Calculated properties

Task: estimate the HSE06 hybrid DFT result for a neutral interstitial H atom (H_i) in ordered Hf0.75Zr0.25S2 in #164 (periodic cell with 36 atoms) (remark: doubtful: the moment doesn't fit the electron count, so bands are partly filled on this k-mesh).
Answer: calculated widest band gap in the vicinity of the Fermi level 1.345 eV, calculated HOMO-LUMO gap 0.000 eV, M_tot per cell 0.500 Bohr magnetons and largest on-site spin moment 0.143 Bohr magnetons